We ran HSE on C₇Ge₄Si (P3m1, trigonal) and found that its mean atomic volume is 11 Å3/atom.
When lead scandium tin oxide (PbSc₂SnO₆) (R3, rhombohedral) is calculated with HSE, the calculated Eg^dir is 3.588 eV.
We ran r²SCAN+rVV10 on rubidium mercury indium fluoride (RbHgInF₆) (P312, trigonal) and found that its calculated Eg^dir is 3.600 eV.
When sodium silver gold fluoride (Na₂AgAuF₈) (Fmmm, orthorhombic) is calculated with HSE (remark: doubtful: it includes the strain energy of another functional's geometry), the energy of mixing ΔE_mix (reference states: NaAgF₄ and NaAuF₄, both in space group I4/mcm) is 0.742 meV atom⁻¹.
When vanadium chromium boride (VCrB₂) (Amm2, orthorhombic) (at 5 gigapascals) is calculated with PET-MAD-S 1.6 (machine-learned potential) (remark: without LO-TO splitting), the highest phonon wavenumber at q = 0 (without LO–TO splitting) is 808 cm-1.
We ran mBEEF on Sr4PbS5 (I4/m) and found that its mean atomic volume is 28 Å3/atom.
We ran r²SCAN on indium gallium arsenide (InGa₄As₅) (Imm2, orthorhombic) and found that its harmonic average of the effective mass of holes over crystal directions is 0.104 m0.
When strontium scandium titanium oxide (SrSc₂TiO₆) (P3̄m1, trigonal) is calculated with LDA, the frequency of the lowest Γ-point optical mode (negative values denote imaginary frequencies) is -200.6 cm-1.